DFT results

Crystal & Symmetry & System & Functional & Remark & Result \\
\hline
cubic CoSi (cobalt silicide) & P2$_{1}$3 & unsupported (111) film with a thickness of 0.76 nm, made, 12 atomic layers, unlike faces with the top one Co-terminated and cut 0.71 Å above the next Si layer, with 3 O atoms/nm² adsorbed in an ordered layer on the top face, 300 K, current along [10-1] & DFT-r2SCAN & not checked against measurements; magnetic here, unlike the bulk, perhaps spuriously; functionals differ widely on its moments; very sensitive to the Fermi level & ballistic conductance normalised to width 0.944 G₀/nm; area-normalized ballistic conductance 0.0963 ×10¹⁵ S/m²; conductance per unit cross section relative to bulk in the ballistic limit 1.46; fraction of bulk conductivity at the same constant scattering time 1.69; majority-spin fraction of the ballistic conductance 98 %; ballistic conductance normalised by that of the bare film for the same transport direction 0.526 \\
cubic HfN (hafnium nitride) & Fm$\bar{3}$m & unsupported (100) film with a thickness of 1.35 nm, made, 6 atomic layers, 300 K, current along [001] & RPBE on rescaled r²SCAN geometries & not checked against measurements & ballistic conductance normalised to width 14.4 G₀/nm; area-normalized ballistic conductance 0.816 ×10¹⁵ S/m²; conductance per unit cross section relative to bulk in the ballistic limit 0.783; fraction of bulk conductivity at the same constant scattering time 0.727 \\
trigonal Ta$_{2}$N (tantalum nitride) & P$\bar{3}$m1 & unsupported (01$\bar{1}$1) film with a thickness of 0.7 nm, made, 9 atomic layers, both faces Ta-terminated and cut 0.18 Å above the next N layer, 300 K, current along [11-2-3] & RPBE on rescaled r²SCAN geometries & not checked against measurements & ballistic conductance normalised to width 4.29 G₀/nm; area-normalized ballistic conductance 0.469 ×10¹⁵ S/m²; conductance per unit cross section relative to bulk in the ballistic limit 0.560; fraction of bulk conductivity at the same constant scattering time 0.355 \\
tetragonal intermetallic TiAl & P4/mmm & unsupported (111) film with a thickness of 1.39 nm, made, indices of the four-atom cell, 6 atomic layers, 300 K, current along [11-2] & RPBE on rescaled r²SCAN geometries & not checked against measurements; a lower magnetic state may have been missed & ballistic conductance normalised to width 7.80 G₀/nm; area-normalized ballistic conductance 0.431 ×10¹⁵ S/m²; conductance per unit cross section relative to bulk in the ballistic limit 0.540; fraction of bulk conductivity at the same constant scattering time 0.399; majority-spin fraction of the ballistic conductance 59 % \\
tetragonal MoSi$_{2}$ (molybdenum silicide) & I4/mmm & unsupported (001) film with a thickness of 1.17 nm, made, 9 atomic layers, both faces Si-terminated and cut 1.29 Å above the next Mo layer, with 9.7 N atoms/nm² adsorbed in an ordered layer on the top face, 300 K, current along [110] & RPBE on rescaled r²SCAN geometries & not checked against measurements & ballistic conductance normalised to width 6.39 G₀/nm; area-normalized ballistic conductance 0.418 ×10¹⁵ S/m²; conductance per unit cross section relative to bulk in the ballistic limit 3.61; fraction of bulk conductivity at the same constant scattering time 2.56; ballistic conductance normalised by that of the bare film for the same transport direction 1.70 \\
Al3Hf & I4/mmm & free-standing 1.17 nm thick (112) film, D022 structure, 5 atomic layers, 300 K, current along [11-1] & RPBE on rescaled r²SCAN geometries & not checked against measurements & width-normalised ballistic conductance for a chemical potential shift of -0.2 eV 5.90 G₀/nm; width-normalised ballistic conductance for a chemical potential shift of -0.1 eV 5.63 G₀/nm; width-normalised ballistic conductance for a chemical potential shift of +0.1 eV 7.04 G₀/nm; width-normalised ballistic conductance for a chemical potential shift of +0.2 eV 6.73 G₀/nm \\
hexagonal TaSi$_{2}$ (tantalum silicide) & P6$_{2}$22 & unsupported (10$\bar{1}$1) film with a thickness of 1.13 nm, made, 29 atomic layers, both faces Si-terminated and cut 0.67 Å above the next Si layer, 300 K, current along [11-2-3] & DFT-r2SCAN & not checked against measurements & ballistic conductance normalised to width 4.03 G₀/nm; area-normalized ballistic conductance 0.276 ×10¹⁵ S/m²; conductance per unit cross section relative to bulk in the ballistic limit 0.738; fraction of bulk conductivity at the same constant scattering time 0.346 \\
W2N & I41/amd & free-standing 1.13 nm thick (101) film, 18 atomic layers, both faces W-terminated and cut 0.94 Å above the next N/W layer, 300 K, current along [1-1-1] & PBEsol on rescaled r²SCAN geometries & not checked against measurements; functionals differ widely on its moments & width-normalised ballistic conductance for a chemical potential shift of -0.2 eV 5.87 G₀/nm; width-normalised ballistic conductance for a chemical potential shift of -0.1 eV 5.82 G₀/nm; width-normalised ballistic conductance for a chemical potential shift of +0.1 eV 6.16 G₀/nm; width-normalised ballistic conductance for a chemical potential shift of +0.2 eV 5.40 G₀/nm \\
cubic intermetallic Al$_{2}$Sc & Fd$\bar{3}$m & unsupported (111) film with a thickness of 1.96 nm, made, 17 atomic layers, both faces Al-terminated and cut 1.64 Å above the next Sc layer, 300 K, current along [1-21] & DFT-r2SCAN & not checked against measurements & ballistic conductance normalised to width 10.4 G₀/nm; area-normalized ballistic conductance 0.411 ×10¹⁵ S/m²; conductance per unit cross section relative to bulk in the ballistic limit 0.751; fraction of bulk conductivity at the same constant scattering time 0.643 \\
Ta2Si & I4/mcm & free-standing 1.17 nm thick (101) film, 18 atomic layers, both faces Ta-terminated and cut 0.34 Å above the next Si layer, 300 K, current along [1-1-1] & PBEsol on rescaled r²SCAN geometries & not checked against measurements & ballistic conductance normalised to width 4.87 G₀/nm; area-normalized ballistic conductance 0.323 ×10¹⁵ S/m²; conductance per unit cross section relative to bulk in the ballistic limit 0.731; fraction of bulk conductivity at the same constant scattering time 0.355 \\
cubic TaN (tantalum nitride) & Fm$\bar{3}$m & unsupported (110) film with a thickness of 0.47 nm, made, 3 atomic layers, 300 K, current along [001] & PBEsol + non-self-consistent spin-orbit coupling on rescaled r²SCAN geometries & not checked against measurements; functionals differ widely on its moments & ballistic conductance normalised to width 6.31 G₀/nm; area-normalized ballistic conductance 1.05 ×10¹⁵ S/m²; conductance per unit cross section relative to bulk in the ballistic limit 0.746; fraction of bulk conductivity at the same constant scattering time 0.430 \\
Os & P63/mmc & free-standing 1.08 nm thick (0001) film, 5 atomic layers, with 7.7 F atoms/nm² adsorbed in an ordered layer on the top face, 300 K, current along [1-100] & PBEsol + non-self-consistent spin-orbit coupling on rescaled r²SCAN geometries & not checked against measurements & ballistic conductance normalised to width 17.1 G₀/nm; area-normalized ballistic conductance 1.23 ×10¹⁵ S/m²; conductance per unit cross section relative to bulk in the ballistic limit 1.13; fraction of bulk conductivity at the same constant scattering time 0.772; ballistic conductance normalised by that of the bare film for the same transport direction 0.816 \\
tetragonal intermetallic Ru$_{2}$Al$_{3}$ & I4/mmm & unsupported (110) film with a thickness of 0.22 nm, made, 1 atomic layer, 300 K, current along [1-1-1] & PBEsol on rescaled r²SCAN geometries & not checked against measurements & ballistic conductance normalised to width 2.45 G₀/nm; area-normalized ballistic conductance 0.872 ×10¹⁵ S/m²; conductance per unit cross section relative to bulk in the ballistic limit 2.63; fraction of bulk conductivity at the same constant scattering time 2.49; ballistic conductance fraction max(G↑, G↓)/(G↑ + G↓) 50 % \\
cubic intermetallic PtAl & P2$_{1}$3 & unsupported (100) film with a thickness of 0.73 nm, made, 6 atomic layers, both faces Al/Pt-terminated and cut 0.92 Å above the next Al/Pt layer, with 4.2 N atoms/nm² adsorbed in an ordered layer on the top face, 300 K, current along the less conductive in-plane <100> axis & DFT-r2SCAN & not checked against measurements; the adsorbed layer is unstable against desorbing as molecules & ballistic conductance normalised to width 2.98 G₀/nm; area-normalized ballistic conductance 0.316 ×10¹⁵ S/m²; conductance per unit cross section relative to bulk in the ballistic limit 1.56; fraction of bulk conductivity at the same constant scattering time 1.06; ballistic conductance normalised by that of the bare film for the same transport direction 0.679 \\
cubic OsSi (osmium silicide) & Pm$\bar{3}$m & unsupported (110) film with a thickness of 2.29 nm, made, 11 atomic layers, 300 K, current along [1-10] & DFT-r2SCAN & not checked against measurements & width-normalised ballistic conductance for a chemical potential shift of -0.2 eV 15.6 G₀/nm; width-normalised ballistic conductance for a chemical potential shift of -0.1 eV 14.5 G₀/nm; width-normalised ballistic conductance for a chemical potential shift of +0.1 eV 10.7 G₀/nm; width-normalised ballistic conductance for a chemical potential shift of +0.2 eV 10.5 G₀/nm \\
Al3Zr & I4/mmm & free-standing 0.71 nm thick (110) film, D023 structure, 5 atomic layers, both faces Al-terminated, 300 K, current along [1-10] & PBEsol on rescaled r²SCAN geometries & not checked against measurements & width-normalised ballistic conductance for a chemical potential shift of -0.2 eV 5.11 G₀/nm; width-normalised ballistic conductance for a chemical potential shift of -0.1 eV 4.91 G₀/nm; width-normalised ballistic conductance for a chemical potential shift of +0.1 eV 3.34 G₀/nm; width-normalised ballistic conductance for a chemical potential shift of +0.2 eV 2.44 G₀/nm \\
hexagonal WC (tungsten carbide) & P$\bar{6}$m2 & unsupported (0001) film with a thickness of 0.71 nm, made, 5 atomic layers, both faces W-terminated, with 6.8 F atoms/nm² adsorbed in an ordered layer on the top face, 300 K, current along [11-20] & PBEsol on rescaled r²SCAN geometries & not checked against measurements & ballistic conductance normalised to width 5.62 G₀/nm; area-normalized ballistic conductance 0.617 ×10¹⁵ S/m²; conductance per unit cross section relative to bulk in the ballistic limit 2.03; fraction of bulk conductivity at the same constant scattering time 1.47; ballistic conductance normalised by that of the bare film for the same transport direction 0.976 \\
cubic Nb & Im$\bar{3}$m & unsupported (110) film with a thickness of 1.17 nm, made, 5 atomic layers, with 6.4 F atoms/nm² adsorbed in an ordered layer on the top face, 300 K, current along [001] & PBEsol on rescaled r²SCAN geometries & not checked against measurements & ballistic conductance normalised to width 21.3 G₀/nm; area-normalized ballistic conductance 1.42 ×10¹⁵ S/m²; conductance per unit cross section relative to bulk in the ballistic limit 0.720; fraction of bulk conductivity at the same constant scattering time 0.594; ballistic conductance normalised by that of the bare film for the same transport direction 0.850 \\
Al3Ir & P63/mmc & free-standing 0.21 nm thick (11-20) film, 1 atomic layer, 300 K, current along [1-100] & RPBE on rescaled r²SCAN geometries & not checked against measurements; partly reconstructed from the ideal cut & width-normalised ballistic conductance for a chemical potential shift of -0.2 eV 1.89 G₀/nm; width-normalised ballistic conductance for a chemical potential shift of -0.1 eV 2.79 G₀/nm; width-normalised ballistic conductance for a chemical potential shift of +0.1 eV 2.00 G₀/nm; width-normalised ballistic conductance for a chemical potential shift of +0.2 eV 1.90 G₀/nm \\
Co & P63/mmc & free-standing 1.19 nm thick (0001) film, 6 atomic layers, with 9.6 F atoms/nm² adsorbed in an ordered layer on the top face, 300 K, current along [1-100] & RPBE on rescaled PBEsol geometries & not checked against measurements & width-normalised ballistic conductance for a chemical potential shift of -0.2 eV 14.2 G₀/nm; width-normalised ballistic conductance for a chemical potential shift of -0.1 eV 13.8 G₀/nm; width-normalised ballistic conductance for a chemical potential shift of +0.1 eV 15.5 G₀/nm; width-normalised ballistic conductance for a chemical potential shift of +0.2 eV 16.7 G₀/nm \\
tetragonal NbAs (niobium arsenide) & I4$_{1}$md & unsupported (100) film with a thickness of 0.69 nm, made, 4 atomic layers, with 2.4 N atoms/nm² adsorbed in an ordered layer on the top face, 300 K, current along [010] & DFT-r2SCAN & not checked against measurements; magnetic here, unlike the bulk, perhaps spuriously; functionals differ widely on its moments & width-normalised ballistic conductance for a chemical potential shift of -0.2 eV 2.53 G₀/nm; width-normalised ballistic conductance for a chemical potential shift of -0.1 eV 2.23 G₀/nm; width-normalised ballistic conductance for a chemical potential shift of +0.1 eV 1.69 G₀/nm; width-normalised ballistic conductance for a chemical potential shift of +0.2 eV 1.69 G₀/nm \\
cubic intermetallic Nb$_{3}$Al & Pm$\bar{3}$n & unsupported (110) film with a thickness of 1.01 nm, made, 11 atomic layers, both faces Nb-terminated and cut 0.92 Å above the next Al layer, 300 K, current along [001] & PBEsol on rescaled r²SCAN geometries & not checked against measurements; functionals differ widely on its moments & width-normalised ballistic conductance for a chemical potential shift of -0.2 eV 6.25 G₀/nm; width-normalised ballistic conductance for a chemical potential shift of -0.1 eV 6.69 G₀/nm; width-normalised ballistic conductance for a chemical potential shift of +0.1 eV 6.30 G₀/nm; width-normalised ballistic conductance for a chemical potential shift of +0.2 eV 4.40 G₀/nm \\
Re & P63/mmc & free-standing 2.95 nm thick (10-11) film, 28 atomic layers, both faces Re-terminated and cut 0.35 Å above the next layer, 300 K, current along [11-2-3] & DFT-r2SCAN & not checked against measurements & ballistic conductance normalised to width 26.0 G₀/nm; area-normalized ballistic conductance 0.684 ×10¹⁵ S/m²; conductance per unit cross section relative to bulk in the ballistic limit 0.490; fraction of bulk conductivity at the same constant scattering time 0.263 \\
orthorhombic TiSi$_{2}$ (titanium silicide) & Fddd & unsupported (111) film with a thickness of 0.87 nm, made, with a the shortest axis and c the longest, 14 atomic layers, both faces Si-terminated and cut 0.28 Å above the next Si layer, with 4.4 O atoms/nm² adsorbed in an ordered layer on the top face, 300 K, current along [1-10] & PBEsol on rescaled r²SCAN geometries & not checked against measurements; partly reconstructed from the ideal cut & width-normalised ballistic conductance for a chemical potential shift of -0.2 eV 4.85 G₀/nm; width-normalised ballistic conductance for a chemical potential shift of -0.1 eV 5.04 G₀/nm; width-normalised ballistic conductance for a chemical potential shift of +0.1 eV 3.57 G₀/nm; width-normalised ballistic conductance for a chemical potential shift of +0.2 eV 3.45 G₀/nm \\
trigonal intermetallic Pt$_{2}$Al$_{3}$ & P$\bar{3}$m1 & unsupported (0001) film with a thickness of 0.52 nm, made, 5 atomic layers, both faces Al-terminated and cut 0.97 Å above the next Pt layer, 300 K, current along [1-100] & RPBE on rescaled r²SCAN geometries & not checked against measurements & ballistic conductance normalised to width 4.40 G₀/nm; area-normalized ballistic conductance 0.648 ×10¹⁵ S/m²; conductance per unit cross section relative to bulk in the ballistic limit 1.36; fraction of bulk conductivity at the same constant scattering time 1.17 \\
tetragonal intermetallic Os$_{2}$Al$_{3}$ & I4/mmm & unsupported (110) film with a thickness of 0.66 nm, made, 3 atomic layers, 300 K, current along [1-1-1] & RPBE on rescaled r²SCAN geometries & not checked against measurements & ballistic conductance normalised to width 5.67 G₀/nm; area-normalized ballistic conductance 0.659 ×10¹⁵ S/m²; conductance per unit cross section relative to bulk in the ballistic limit 2.20; fraction of bulk conductivity at the same constant scattering time 2.01 \\
RuAl & Pm-3m & free-standing 4.01 nm thick (110) film, 19 atomic layers, 300 K, current along [001] & RPBE on rescaled r²SCAN geometries & not checked against measurements; a slightly lower magnetic state may exist & width-normalised ballistic conductance for a chemical potential shift of -0.2 eV 66.0 G₀/nm; width-normalised ballistic conductance for a chemical potential shift of -0.1 eV 65.4 G₀/nm; width-normalised ballistic conductance for a chemical potential shift of +0.1 eV 56.5 G₀/nm; width-normalised ballistic conductance for a chemical potential shift of +0.2 eV 49.3 G₀/nm \\
cubic Pt & Fm$\bar{3}$m & unsupported (111) film with a thickness of 0.68 nm, made, 3 atomic layers, with 7.5 O atoms/nm² adsorbed in an ordered layer on the top face, 300 K, current along [10-1] & PBEsol + non-self-consistent spin-orbit coupling & not checked against measurements & ballistic conductance normalised to width 8.29 G₀/nm; area-normalized ballistic conductance 0.947 ×10¹⁵ S/m²; conductance per unit cross section relative to bulk in the ballistic limit 0.537; fraction of bulk conductivity at the same constant scattering time 0.360; ballistic conductance normalised by that of the bare film for the same transport direction 0.592 \\